When NaSi2N3 (P31) is calculated with DFT (r2SCAN), the misfit strain for the best symmetry-preserving match to GaN(0001) is 0.8 %, the area of the smallest interface cell matching the GaN(0001) substrate to within 2% is 26 Å², the in-plane strain for the best simple symmetry-conserving match to (0001)-oriented GaN is 0.8 % and the ε_misfit on GaN(0001) (best simple lattice match) is 0.8 %. When LiSi2N3 (P31) is calculated with DFT (r2SCAN), the misfit strain for the best symmetry-preserving match to GaN(0001) is 4.1 %, the area of the smallest interface cell matching the GaN(0001) substrate to within 2% is 167 Å², the in-plane strain for the best simple symmetry-conserving match to (0001)-oriented GaN is 4.1 % and the ε_misfit on GaN(0001) (best simple lattice match) is 4.1 %. We ran DFT (r2SCAN) on CaHfO3 (R-3) and found that its misfit strain for the best symmetry-preserving match to GaN(0001) is 0.5 %, its area of the smallest interface cell matching the GaN(0001) substrate to within 2% is 26 Å², its in-plane strain for the best simple symmetry-conserving match to (0001)-oriented GaN is 0.5 % and its ε_misfit on GaN(0001) (best simple lattice match) is 0.5 %. We ran DFT (r2SCAN) on NaLiSi4N6 (P31) and found that its misfit strain for the best symmetry-preserving match to GaN(0001) is 2.2 %, its area of the smallest interface cell matching the GaN(0001) substrate to within 2% is 219 Å², its in-plane strain for the best simple symmetry-conserving match to (0001)-oriented GaN is 2.2 % and its ε_misfit on GaN(0001) (best simple lattice match) is 2.2 %. We ran DFT (r2SCAN) on TaNiB (P-62m) and found that its misfit strain for the best symmetry-preserving match to GaN(0001) is 6.1 %, its area of the smallest interface cell matching the GaN(0001) substrate to within 2% is 246 Å², its in-plane strain for the best simple symmetry-conserving match to (0001)-oriented GaN is 6.1 % and its ε_misfit on GaN(0001) (best simple lattice match) is 6.1 %.